## monoclinic BaAuBiS3 (barium gold bismuth sulfide) (P2_1/m)
DFT (r2SCAN) results
mean distance from the Au site to its 6 nearest neighbours: 2.861 Å